| Crystal | Space group | System | Functional | Result |
|---|---|---|---|---|
| (110)-oriented Tb₂FeC₄ surface | #72 | - | RPA, on RPBE's structures | CO adsorption energy E_ads calculated within the random-phase approximation (RPA) -1.12 eV |
| (111)-oriented YMgNi₄ surface | #216 | sites: 2 | RPA, on RPBE's structures | CO adsorption energy E_ads calculated within the random-phase approximation (RPA) -1.89 eV |
| (100)-oriented titanium mononitride surface | - | - | RPA, on RPBE's structures | CO adsorption energy E_ads calculated within the random-phase approximation (RPA) -0.41 eV |
| CaCo2Si3 | I4/mmm | (001) surface, sites: 2 | RPA, on RPBE's structures | CO adsorption energy E_ads calculated within the random-phase approximation (RPA) -2.04 eV |
| ZrVSi | P4/nmm | (001) surface | RPA, on RPBE's structures | CO adsorption energy E_ads calculated within the random-phase approximation (RPA) -1.54 eV |
| (114)-oriented Ni₅Cu₂Sb surface | #139 | - | RPA, on RPBE's structures | CO adsorption energy E_ads calculated within the random-phase approximation (RPA) -1.44 eV |
| (100)-oriented Ni₃InN surface | #221 | - | RPA, on RPBE's structures | CO adsorption energy E_ads calculated within the random-phase approximation (RPA) -1.33 eV |
| (0001)-oriented WRu₃ surface | #194 | - | RPA, on RPBE's structures | CO adsorption energy E_ads calculated within the random-phase approximation (RPA) -1.54 eV |
| (112̄1)-oriented LaRh₃Ga₂ surface | #191 | - | RPA, on RPBE's structures | CO adsorption energy E_ads calculated within the random-phase approximation (RPA) -1.60 eV |
| (001)-oriented TiTaSb surface | #139 | - | RPA, on RPBE's structures | CO adsorption energy E_ads calculated within the random-phase approximation (RPA) -0.92 eV |
| (100)-oriented Ag₂NiF₄ surface | #14 | sites: 2 | the study of adsorption in the RPA (on RPBE's orbitals and r²SCAN's structures) | CO adsorption energy E_ads calculated within the random-phase approximation (RPA) -0.43 eV; RPA site-preference energy of CO (top minus best other site) -0.25 eV |
| HfNbGaC | P-3m1 | (0001) surface, sites: 2 | RPA, on RPBE's structures | CO adsorption energy E_ads calculated within the random-phase approximation (RPA) -2.36 eV |